{"formula": "Ti2ScLiO6", "sg": "R-3", "xc": "PBE0, of the electrons alone, at long wavelengths", "double refraction": 0.522, "refr. index": 1.983}
{"formula": "W3Nb2HfMgLi2O18", "sg": "P1", "xc": "r2SCAN, of the electrons alone, at long wavelengths", "double refraction": 0.069, "refr. index": 2.200}
{"formula": "LiTaOF4", "sg": "P4/n", "xc": "r2SCANh, of the electrons alone, at long wavelengths", "double refraction": 0.268, "refr. index": 1.565}
{"formula": "Al3In2As5", "sg": "Cmc21", "xc": "r2SCANh, of the electrons alone, at long wavelengths", "double refraction": 0.049, "refr. index": 2.979}